DFT results

formula, space group, expt., method, r2SCAN high-frequency relative permittivity
TlC2O2, "C2/m, No. 12", -, r2SCAN meta-GGA, 4.27
SrPoO3, "Pnma, No. 62", -, r2SCAN meta-GGA, 6.97
KSnAs, "P63mc, No. 186", -, r2SCAN meta-GGA, 8.75
RbICl2, "Pa-3, No. 205", -, r2SCAN meta-GGA, 3.12
KI2O5F, "Pc, No. 7", -, r2SCAN meta-GGA, 3.17
Cs2LiPS4, "C2, No. 5", -, r2SCAN meta-GGA, 3.23
KGa5Sn8O16, "I-4, No. 82", -, r2SCAN meta-GGA, 3.44
LuZnGaO4, "P2/m, No. 10", -, r2SCAN meta-GGA, 3.91
cubic Cs2HfBr6, -, -, r2SCAN meta-GGA, 3.14
ScTe2O5Cl, "P-1, No. 2", -, r2SCAN meta-GGA, 4.15
LaLuSe3, Cmcm, -, r2SCAN meta-GGA, 7.59
InGaBr2, Pmma, -, r2SCAN meta-GGA, 7.30
Si2B3ON5, Cm, -, r2SCAN meta-GGA, 3.11
rhombohedral double perovskite Ba2BiSbO6, -, -, r2SCAN meta-GGA, 4.90
chalcopyrite ZnSiAs2, I-42d, electronic permittivity = 10.308 (in the basal plane), r2SCAN meta-GGA, 11.02
Na5BiO5, "C2/m, No. 12", -, r2SCAN meta-GGA, 3.50
NaSrLaBr6, "P3, No. 143", -, r2SCAN meta-GGA, 3.70
AlSeCl, "Pnma, No. 62", -, r2SCAN meta-GGA, 3.79
TbAgSe2, "P212121, No. 19", -, r2SCAN meta-GGA, 7.77
TlSmSe2, "R-3m, No. 166", -, r2SCAN meta-GGA, 7.47
Ba3Pb5S8, "R3m, No. 160", -, r2SCAN meta-GGA, 7.52
CdIBr, "P63mc, No. 186", -, r2SCAN meta-GGA, 4.35
KInI2, "R-3m, No. 166", -, r2SCAN meta-GGA, 3.96
Rb2AuAs, "Cmcm, No. 63", -, r2SCAN meta-GGA, 6.15